DFT results

[hybrid DFT (HSE06)] cubic diamond (C), Au substitutional, charge -1, spin 1, about C3v symmetry, nucleus: Au with 6 C at 1.89 to 2.54 Å, part of the defect and with the most spin: N↑ − N↓ in the atom's Voronoi cell = 0.481 electrons, s contribution to the site's PAW-sphere spin magnetisation = -0.008 electrons, atomic p spin population ρp (PAW sphere) = 0.283 electrons, d contribution to the site's PAW-sphere spin magnetisation = 0.288 electrons
[PBEsol on HSE06 geometries] diamond cubic Si in Fd-3m, Sn–Ni complex (Sn_Si–Ni_i), charge +1, spin 1/2, about Cs symmetry, nucleus: Si with 4 Si at 2.34 to 2.36 Å, 4.57 Å from the atom with the most spin, mean of 2 alike (remark: sensitive to the k-mesh): N↑ − N↓ in the atom's Voronoi cell = 0.016 electrons
[hybrid DFT (HSE06)] monoclinic HfO2 in P21/c, Ba on Hf's site next to Nb on Hf's site, charge -2, spin 1/2, about C1 symmetry, nucleus: Ba with 7 O at 2.37 to 2.59 Å, part of the defect, 3.34 Å from the atom with the most spin: N↑ − N↓ in the atom's Voronoi cell = 0.000 electrons
[hybrid DFT (HSE06)] 3C-SiC in F-43m, B on C's site next to B on Si's site, 3C polytype, charge -1, spin 1/2, about C3v symmetry, nucleus: Si with 4 C at 1.89 to 1.90 Å, 4.66 Å from the atom with the most spin, mean of 3 alike: N↑ − N↓ in the atom's Voronoi cell = 0.019 electrons, s contribution to the site's PAW-sphere spin magnetisation = 0.003 electrons, atomic p spin population ρp (PAW sphere) = 0.009 electrons, d contribution to the site's PAW-sphere spin magnetisation = 0.003 electrons
[PBEsol on HSE06 geometries] ZB GaAs, O–Se complex (O_As–Se_As), charge +1, spin 1/2, about Cs symmetry, nucleus: As with 4 Ga at 2.45 to 2.47 Å, 10.24 Å from the atom with the most spin (remark: this charge is never the stable one): N↑ − N↓ in the atom's Voronoi cell = 0.006 electrons
[r2SCAN on HSE06 geometries] ordered Hf0.5Zr0.5O2 in Pc, La–vacancy complex (La_Hf–Va_O), polar orthorhombic phase, Hf and Zr in alternate (001) planes, charge 0, spin 1/2, on the O site with 2 Hf and 1 Zr at a mean 2.11 Å, about C1 symmetry, nucleus: O with 2 Hf at 2.08 to 2.33 Å and 2 Zr at 2.17 to 2.23 Å, 2.23 Å from the atom with the most spin: N↑ − N↓ in the atom's Voronoi cell = 0.077 electrons
[hybrid DFT (HSE06)] Ge-I, Mo substitutional, at the measured lattice, charge 0, spin 1, about Td symmetry, nucleus: Ge with 3 Ge at 2.45 Å and 1 Mo at 2.49 Å, 2.49 Å from the atom with the most spin, mean of 4 alike: N↑ − N↓ in the atom's Voronoi cell = -0.022 electrons, s contribution to the site's PAW-sphere spin magnetisation = -0.011 electrons, atomic p spin population ρp (PAW sphere) = -0.044 electrons, d contribution to the site's PAW-sphere spin magnetisation = 0.011 electrons
[r2SCAN on HSE06 geometries] monoclinic ZrO2 in P21/c, Ge on Zr's site next to Sr on Zr's site, charge -1, spin 1/2, about C1 symmetry, nucleus: Zr with 7 O at 2.07 to 2.21 Å, 2.16 Å from the atom with the most spin (remark: this charge is never the stable one): N↑ − N↓ in the atom's Voronoi cell = -0.006 electrons
[hybrid DFT (HSE06)] alpha-Al2O3, Pt atom occupying an Al lattice site, charge -2, spin 1/2, about C1 symmetry, nucleus: Pt with 3 O at 2.01 to 2.12 Å, part of the defect and with the most spin (remark: this charge is never the stable one): N↑ − N↓ in the atom's Voronoi cell = 0.725 electrons, s contribution to the site's PAW-sphere spin magnetisation = 0.015 electrons, atomic p spin population ρp (PAW sphere) = 0.010 electrons, d contribution to the site's PAW-sphere spin magnetisation = 0.658 electrons
[PBEsol on HSE06 geometries] wurtzite AlN, Sc–vacancy complex (Sc_Al–Va_Al), charge 0, spin 3/2, about Cs symmetry, nucleus: Sc with 4 N at 2.00 to 2.11 Å, part of the defect, 4.44 Å from the atom with the most spin: N↑ − N↓ in the atom's Voronoi cell = 0.005 electrons
[PBEsol on HSE06 geometries] zinc-blende InP, Ga atom occupying a P lattice site, charge +3, spin 1/2, about Cs symmetry, nucleus: Ga with 1 P at 2.67 Å and 3 In at 2.78 to 3.02 Å, part of the defect and with the most spin (remark: this charge is never the stable one): N↑ − N↓ in the atom's Voronoi cell = 0.246 electrons
[DD-PBE0 on HSE06 geometries] cubic Y2O3 in Ia-3, Zr on Y's site next to a vacancy of Y, charge -1, spin 1/2, on the Y site with 6 O at a mean 2.28 Å and the Y site with 6 O at a mean 2.28 Å, about C1 symmetry, nucleus: Y with 6 O at 2.11 to 2.40 Å, 2.4 Å from the atom with the most spin (remark: this charge is never the stable one): N↑ − N↓ in the atom's Voronoi cell = -0.005 electrons
[r2SCAN on HSE06 geometries] h-BN in P63/mmc, C on N's site next to interstitial H, at the measured lattice, charge -1, spin 1/2, about C3v symmetry, nucleus: C with 1 H at 1.29 Å and 3 B at 1.51 Å, part of the defect, 1.29 Å from the atom with the most spin (remark: this charge is never the stable one): N↑ − N↓ in the atom's Voronoi cell = 0.074 electrons
[hybrid DFT (HSE06)] hexagonal GaN, Mn–Sc complex (Mn_Ga–Sc_Ga), charge +2, spin 1, about Cs symmetry, nucleus: Sc with 4 N at 2.04 to 2.14 Å, part of the defect, 3.18 Å from the atom with the most spin: N↑ − N↓ in the atom's Voronoi cell = 0.009 electrons, s contribution to the site's PAW-sphere spin magnetisation = 0.002 electrons, atomic p spin population ρp (PAW sphere) = 0.001 electrons, d contribution to the site's PAW-sphere spin magnetisation = 0.008 electrons
[hybrid DFT (HSE06)] zinc-blende Si0.5Ge0.5, Re atom occupying a Si lattice site, an ordered alloy, charge 0, spin 1/2, about D2d symmetry, nucleus: Si with 4 Ge at 2.40 to 2.41 Å, 3.93 Å from the atom with the most spin, mean of 8 alike: N↑ − N↓ in the atom's Voronoi cell = 0.016 electrons, s contribution to the site's PAW-sphere spin magnetisation = 0.003 electrons, atomic p spin population ρp (PAW sphere) = 0.006 electrons
[PBEsol on HSE06 geometries] monoclinic InGaZnO4 in P2/m, Tc atom occupying a Ga lattice site, Ga and Zn ordered in rows, charge 0, spin 2, about Cs symmetry, nucleus: Tc with 5 O at 2.00 to 2.20 Å, part of the defect and with the most spin: N↑ − N↓ in the atom's Voronoi cell = 2.962 electrons
[r2SCAN on HSE06 geometries] antiferrodistortive SrTiO3, Ru atom occupying a Ti lattice site, charge 0, spin 1, about C1 symmetry, nucleus: Sr with 12 O at 2.65 to 2.87 Å, 3.39 Å from the atom with the most spin (remark: some of the distortion may be the host's own): N↑ − N↓ in the atom's Voronoi cell = 0.002 electrons
[r2SCAN on HSE06 geometries] rutile TiO2 in P42/mnm, Re on Ti's site, charge 0, spin 3/2, about D2h symmetry, nucleus: O with 3 Ti at 1.92 to 2.00 Å, 4.62 Å from the atom with the most spin, mean of 4 alike: N↑ − N↓ in the atom's Voronoi cell = 0.002 electrons
[PBEsol on HSE06 geometries] beta-Si3N4, Hg atom occupying a Si lattice site, charge +1, spin 3/2, about C1 symmetry, nucleus: Si with 4 N at 1.71 to 1.75 Å, 4.2 Å from the atom with the most spin, mean of 2 alike (remark: the ground state is unsure): N↑ − N↓ in the atom's Voronoi cell = 0.002 electrons
[DD-PBE0 on HSE06 geometries] hexagonal La2O3 in P-3m1, Y on La's site next to Zr on La's site, charge 0, spin 1/2, about Cs symmetry, nucleus: La with 7 O at 2.37 to 2.97 Å, 3.62 Å from the atom with the most spin, mean of 2 alike (remark: this charge is never the stable one): N↑ − N↓ in the atom's Voronoi cell = 0.060 electrons
[PBEsol on HSE06 geometries] beta-Ga2O3 in C2/m, Be on Ga's site next to In on Ga's site, charge +1, spin 1, on the Ga site with 4 O at a mean 1.84 Å and the Ga site with 6 O at a mean 2.00 Å, about C1 symmetry, nucleus: Ga with 4 O at 1.82 to 1.93 Å, 3.2 Å from the atom with the most spin: N↑ − N↓ in the atom's Voronoi cell = -0.004 electrons
[hybrid DFT (HSE06)] tetragonal HfSiO4 in I4_1/amd, F–H complex (F_O–H_i), charge -1, spin 1/2, about C1 symmetry, nucleus: Si with 1 H at 1.47 Å, 3 O at 1.65 to 1.67 Å and 1 F at 1.98 Å, 3.59 Å from the atom with the most spin (remark: this charge is never the stable one): N↑ − N↓ in the atom's Voronoi cell = 0.019 electrons, s contribution to the site's PAW-sphere spin magnetisation = 0.013 electrons, atomic p spin population ρp (PAW sphere) = 0.008 electrons
[r2SCAN on HSE06 geometries] zinc-blende GaP in F-43m, S on P's site next to a vacancy of Ga, charge 0, spin 1, about C3v symmetry, nucleus: P with 3 Ga at 2.34 to 2.36 Å, with the most spin, mean of 3 alike: N↑ − N↓ in the atom's Voronoi cell = 0.433 electrons